Calculations on Ba3Ag2Te4 (C2/m, #12) with r2SCAN+rVV10 yield a mean atomic volume of 34 A^3/atom.

With DFT (r2SCAN), we obtain for W2FeB2 (Immm, #71) a magnitude of e²qQ/h at the B site of 0.363 MHz and a highest-frequency B NQR line of 0.191 MHz.

Calculations on MgNiO2 (I41/amd) with DFT (r2SCAN) yield a site-averaged Ni spin moment (incl. induced contributions) of 1.87 μB.

With DFT (r2SCAN), we obtain for Pd6AuAl2 (C2/m, #12) an ε2 at 0.5 eV excluding the intraband (Drude) term of 66, an ε2 at 0.75 eV excluding the intraband (Drude) term of 37, an ε2 at 1 eV excluding the intraband (Drude) term of 31, an ε2 at 1.25 eV excluding the intraband (Drude) term of 25, an ε2 at 1.5 eV excluding the intraband (Drude) term of 24 and an ε2 at 2 eV excluding the intraband (Drude) term of 18.

With DFT (r2SCAN), we obtain for Ti4ZnC2As (P-6m2, #187) an electronic density of states at the Fermi level N(EF) of 0.71 per eV per atom.

Calculations on 6H hexagonal perovskite rubidium magnesium chloride with r2SCAN+rVV10 yield a Rb 4p orbital occupancy per atom of 6.0, a band center ε_4p − E_VBM of occupied Rb states of -8.59 eV, a Cl 3p orbital occupancy per atom of 5.8 and a band center ε_3p − E_VBM of occupied Cl states of -1.42 eV.

Calculations on thorium hexaboride (Pm-3m, #221) with DFT (r2SCAN) yield a real part ε1 of the complex permittivity for 633 nm light of -1.2 and an ε″(633 nm) of 5.9.

Calculations on CaCo2(P2O7)2 (P1, #1) with r2SCAN+U yield a mean atomic volume of 12 A^3/atom.

Calculations on 2H-barium manganite (P63/mmc, #194) with hybrid DFT (HSE06) yield a calculated smallest direct band-gap energy Eg,dir of 3.88 eV.

With DFT (r2SCAN), we obtain for RaFe2S4 (I4/m, #87) an E_f of -1.2 eV atom⁻¹.

Calculations on KCrVCl6 (P-31c, #163) with hybrid DFT (HSE06) yield a size of the largest magnetic moment inside any chromium atomic sphere of 2.81 μB and a size of the largest magnetic moment inside any vanadium atomic sphere of 2.48 μB.

Calculations on TiCuSiP (P4/nmm, #129) with DFT (r2SCAN) yield a B0 of 144 GPa.

Calculations on monoclinic potassium holmium tungstate with DFT (r2SCAN) (remark: 4f levels left out) yield a first-order pressure coefficient of the electronic gap of 0.9 meV/GPa, a calculated change in band gap per unit volumetric strain of -0.09 eV, a calculated direct band gap deformation potential ∂Eg,dir/∂ln V of 0.49 eV and a bulk modulus of elasticity of 104 GPa.

Calculations on Pd5Pt (C2/m, #12) with DFT (r2SCAN) yield a Pd 4d orbital occupancy per atom of 9.2, a centroid of the occupied Pd 4d PDOS (EF = 0) of -2.67 eV, a Pt 5d orbital occupancy per atom of 8.9 and a centroid of the occupied Pt 5d PDOS (EF = 0) of -3.02 eV.

With DFT (r2SCAN), we obtain for Pd2RuSe2 (Ibam, #72) a 400–700 nm absorption cross section per volume of a sphere in water in the small-particle limit of 14 μm²/μm³ and a 700–1350 nm absorption cross section per volume of a sphere in water in the small-particle limit of 4.8 μm²/μm³.

With DFT (r2SCAN), we obtain for Fe2Ni5Pt4 (C2/m, #12) a mean atomic volume of 13 A^3/atom.